Calculations on an O atom (neighbours Ga at 1.86 Å (which has 4 O), In at 2.13 Å (5 O), In at 2.14 Å (6 O); 3.25 Å from the defect) at an O vacancy (charge +2; the missing O was bonded to 2 In and 1 Ga; nearest metals In at 2.1 Å, In at 2.4 Å, Ga at 2.8 Å, Ga at 3.1 Å and Zn at 3.3 Å) in amorphous multicomponent oxide with In, Ga and Zn cations in a mole ratio of 2:3:1 with r2SCAN with half a core hole (remark: such values missed their lab check; a learned potential made the glass; includes a lasting rearrangement of the glass) yield a shift of the onset of the O K-edge absorption (relative to the same atom without the defect) of -0.58 eV and a shift of the centroid of the O K-edge absorption (relative to the same atom without the defect) of 0.27 eV. Calculations on an O atom (of a hydroxyl; neighbours Ga at 1.97 Å (which has 5 O), In at 2.13 Å (4 O), In at 2.60 Å (6 O); H at 0.988 Å; 0.99 Å from the defect) at interstitial H (charge +1; as a hydroxyl; nearest metals Ga at 2.5 Å, In at 2.6 Å, In at 2.9 Å, In at 3.0 Å and In at 3.1 Å) in amorphous InGaO_x (In/Ga = 3/1) with LAK with a full core hole on r2SCAN geometries (remark: such values missed their lab check; a learned potential made the glass) yield a shift of the onset of the O K-edge absorption (relative to the same atom without the defect) of 2.35 eV and a shift of the centroid of the O K-edge absorption (relative to the same atom without the defect) of 0.99 eV. With r2SCAN with half a core hole, we obtain for an O atom (neighbours In at 2.10 Å (which has 3 O), In at 2.10 Å (5 O), In at 2.24 Å (6 O); 2.3 Å from the defect) at an O vacancy (charge 0; the missing O was bonded to 4 In; nearest metals In at 1.4 Å, In at 2.0 Å, In at 2.4 Å, In at 2.8 Å and Zn at 3.7 Å) in amorphous InZnO_x (In/Zn = 2/1) (remark: such values missed their lab check; a learned potential made the glass) a shift of the onset of the O K-edge absorption (relative to the same atom without the defect) of -0.25 eV and a shift of the centroid of the O K-edge absorption (relative to the same atom without the defect) of -0.09 eV. With r2SCAN with half a core hole, we obtain for an O atom (neighbours Ga at 1.84 Å (which has 4 O), Ga at 1.89 Å (4 O), Ga at 1.95 Å (5 O); 2.71 Å from the defect) at an O vacancy (charge 0; the missing O was bonded to 3 Ga; nearest metals Ga at 1.5 Å, Ga at 1.8 Å, Ga at 2.4 Å, Ga at 2.9 Å and In at 3.6 Å) in amorphous InGaO_x (In/Ga = 1/5) (remark: such values missed their lab check; a learned potential made the glass) a shift of the onset of the O K-edge absorption (relative to the same atom without the defect) of -0.02 eV and a shift of the centroid of the O K-edge absorption (relative to the same atom without the defect) of -0.27 eV.